First-principles data

formula & space group & system & functional & remark & change in the ideal tensile strength from the pure host's [%] \\
\hline
TiN & Fm-3m & ordered alloy with Si on 1 of 8 Ti sites, neutral Ti7SiN8 cell of symmetry Fm-3m, in tension along [100], other stresses relaxed & r2SCAN & not checked against measurements; earlier instabilities weren't tested; the pure host has one before its peak; too small to tell from the k-mesh's error & -1.4 \\